DFT results

ordered Si₀.₅Ge₀.₅(100) slab (space group Iba2, #45), film thickness: 13.5 Å, termination: H
functional: r2SCAN
E_surf with the bulk solid and H₂ molecules as reference states: 0.138 J m⁻²

open-framework elemental silicon (Si24) (space group Cmcm, #63), (001)-oriented surface, film thickness: 19.0 Å, termination: H
functional: MACE-MPA-0 (machine-learned potential)
E_surf with the bulk solid and H₂ molecules as reference states: 0.090 J m⁻²

diamond-cubic Ge (space group Fd-3m), (111) surface, 6.6 Å film, hydrogen-capped
functional: PBE
E_surf with the bulk solid and H₂ molecules as reference states: 0.287 J m⁻²

3C-carborundum(110) slab (space group F4̄3m, #216), film thickness: 13.9 Å, termination: H
functional: r2SCAN
remark: doubtful: it includes the strain energy of another functional's geometry
E_surf with the bulk solid and H₂ molecules as reference states: -0.031 J m⁻²

ordered Si₀.₅Sn₀.₅(010) slab (space group Imm2, #44), film thickness: 7.4 Å, termination: H
functional: PET-OMat-S (machine-learned potential)
E_surf with the bulk solid and H₂ molecules as reference states: 0.159 J m⁻²

ordered Sn₀.₅Ge₀.₂₅Si₀.₂₅(112̄0) slab (space group R3m, #160), film thickness: 6.5 Å, termination: H
functional: PET-OMAD-S (machine-learned potential)
E_surf with the bulk solid and H₂ molecules as reference states: 0.352 J m⁻²

ordered Si₀.₅Ge₀.₂₅Sn₀.₂₅(112̄0) slab (space group P3m1, #156), film thickness: 8.2 Å, termination: H
functional: PBE
E_surf with the bulk solid and H₂ molecules as reference states: 0.160 J m⁻²

Si₃GeSn₂(100) slab (space group Imm2, #44), film thickness: 6.2 Å, termination: H
functional: PET-OMat-S (machine-learned potential)
E_surf with the bulk solid and H₂ molecules as reference states: 0.163 J m⁻²

Ge₂Si(100) slab (space group Imma, #74), film thickness: 4.0 Å, termination: H
functional: r2SCAN
E_surf with the bulk solid and H₂ molecules as reference states: 0.254 J m⁻²

α-elemental tin(111) slab (space group Fd3̄m, #227), film thickness: 11.3 Å, termination: H
functional: PBEsol
E_surf with the bulk solid and H₂ molecules as reference states: 0.387 J m⁻²

SnGeSi₄(010) slab (space group Imm2, #44), film thickness: 12.0 Å, termination: H
functional: PBEsol
E_surf with the bulk solid and H₂ molecules as reference states: 0.189 J m⁻²

zinc blende Sn₀.₅Ge₀.₅(110) slab, film thickness: 11.0 Å, termination: H
functional: LDA
remark: doubtful: it includes the strain energy of another functional's geometry
E_surf with the bulk solid and H₂ molecules as reference states: 0.374 J m⁻²

lonsdaleite (carbon) (space group P6₃/mmc, #194), (101̄0)-oriented surface, film thickness: 6.5 Å, termination: H
functional: PBE+D3(BJ)
E_surf with the bulk solid and H₂ molecules as reference states: -0.470 J m⁻²

ordered Sn₀.₂₅Si₀.₂₅Ge₀.₅(112̄0) slab (space group R3m, #160), film thickness: 6.3 Å, termination: H
functional: PBE
E_surf with the bulk solid and H₂ molecules as reference states: 0.247 J m⁻²

SnSi₂Ge₃(112̄0) slab (space group P3m1, #156), film thickness: 4.1 Å, termination: H
functional: PBEsol
E_surf with the bulk solid and H₂ molecules as reference states: 0.250 J m⁻²

Sn₂SiGe₃(112̄0) slab (space group P3m1, #156), film thickness: 4.2 Å, termination: H
functional: PET-MAD-S 1.6 (machine-learned potential)
E_surf with the bulk solid and H₂ molecules as reference states: 0.412 J m⁻²

ordered Sn₀.₇₅Ge₀.₂₅(112̄0) slab (space group P3m1, #156), film thickness: 6.8 Å, termination: H
functional: r2SCAN
E_surf with the bulk solid and H₂ molecules as reference states: 0.414 J m⁻²

Si₃Ge₂Sn(010) slab (space group Imm2, #44), film thickness: 6.0 Å, termination: H
functional: PBEsol
E_surf with the bulk solid and H₂ molecules as reference states: 0.247 J m⁻²

SnGe₅(010) slab (space group Imm2, #44), film thickness: 18.5 Å, termination: H
functional: PET-OMat-S (machine-learned potential)
E_surf with the bulk solid and H₂ molecules as reference states: 0.268 J m⁻²